Calculated properties

We ran r²SCAN on AuAsO4 in I-4 (remark: doubtful) and found that its directionally averaged hole effective mass (harmonic mean) is 3.621 m_0.
We ran GGA-PBEsol on ordered Li0.5Na0.5NbO3 in Pmm2 (remark: doubtful) and found that its directionally averaged hole effective mass (harmonic mean) is 1.742 m_0.
When LiAgZnSiSe3Te in P1 is calculated with r²SCAN (remark: doubtful), the directionally averaged hole effective mass (harmonic mean) is 0.699 m_0.
When Cd3Hg3S2Se4 in P1 is calculated with HSE, the directionally averaged hole effective mass (harmonic mean) is 0.179 m_0 and the enthalpy of mixing ΔH_mix from the Cc end members Cd3SSe2 and Hg3SSe2 is -4.603 meV atom⁻¹.
When BaMgPt2O6 in Amm2 is calculated with r²SCAN, the directionally averaged hole effective mass (harmonic mean) is 2.099 m_0.
We ran LDA on ordered MgSn0.5Ge0.5N2 in Pmn21 and found that its directionally averaged hole effective mass (harmonic mean) is 1.255 m_0.
When ordered ZnSe0.25S0.5Te0.25 in I-4 is calculated with LDA, the directionally averaged hole effective mass (harmonic mean) is 0.285 m_0.
When CaCd2Ga2N4 in Cm is calculated with r²SCAN, the directionally averaged hole effective mass (harmonic mean) is 0.322 m_0.
When YLuH4S4Cl2 in Pm is calculated with AM05 (remark: doubtful), the directionally averaged hole effective mass (harmonic mean) is 0.849 m_0.
We ran GGA-PBEsol on CdGa4P4S in R3m and found that its directionally averaged hole effective mass (harmonic mean) is 0.231 m_0.
When NaTl2AlF6 in Fm-3m is calculated with BLYP, the directionally averaged hole effective mass (harmonic mean) is 1.226 m_0, the Hill shear modulus is 16.81 GPa, the Hill Young's modulus EH is 44.40 GPa, the C11 is 58.78 GPa and the C12 is 32.43 GPa.
We ran GGA-PBEsol on Sc4Ga3N7 in R-3m and found that its directionally averaged hole effective mass (harmonic mean) is 0.547 m_0, its Hill shear modulus is 137.4 GPa, its Hill Young's modulus EH is 340.2 GPa, its C11 is 428.8 GPa and its C12 is 124.3 GPa.
When Ga2SSe2 in Imm2 is calculated with LDA (remark: doubtful), the directionally averaged hole effective mass (harmonic mean) is 0.946 m_0.
We ran mBEEF on SrCaAsBr in R3m and found that its directionally averaged hole effective mass (harmonic mean) is 0.796 m_0.
We ran GGA-PBEsol on LaLu5WO12 in P1 (remark: doubtful) and found that its directionally averaged hole effective mass (harmonic mean) is 2.345 m_0.
When LaAuOS in Cmme is calculated with LDA, the directionally averaged hole effective mass (harmonic mean) is 0.252 m_0.
When Sc2SnSiO7 in Cm is calculated with r²SCAN (remark: doubtful), the directionally averaged hole effective mass (harmonic mean) is 2.238 m_0.
We ran TASK on Al2CO in R-3m and found that its directionally averaged hole effective mass (harmonic mean) is 0.604 m_0.
We ran GGA-PBEsol on La2CuAsS5 in Ima2 and found that its directionally averaged hole effective mass (harmonic mean) is 0.814 m_0, its Hill shear modulus is 37.01 GPa, its Hill Young's modulus EH is 94.57 GPa, its isotropic Poisson ratio (VRH) is 0.278 and its longitudinal acoustic velocity (polycrystalline average) is 4.760 km s⁻¹.
We ran r²SCAN on ordered Mg0.2Hg0.2Zn0.6Se in R3m and found that its directionally averaged hole effective mass (harmonic mean) is 0.329 m_0.
We ran optB88-vdW on ordered MgSi0.5Ge0.5N2 in Pc and found that its directionally averaged hole effective mass (harmonic mean) is 1.699 m_0.
When Sn3TeSeI2 in Cm is calculated with GGA-PBEsol (remark: doubtful), the directionally averaged hole effective mass (harmonic mean) is 0.309 m_0.
When Li2AgPO4 in I-42m is calculated with v2-sregTM (remark: doubtful), the directionally averaged hole effective mass (harmonic mean) is 1.580 m_0.
We ran GGA-PBEsol on Rb2YScS4 in P-3m1 and found that its directionally averaged hole effective mass (harmonic mean) is 0.622 m_0, its Hill shear modulus is 29.59 GPa, its Hill Young's modulus EH is 73.79 GPa, its C11 is 88.34 GPa and its C12 is 30.39 GPa.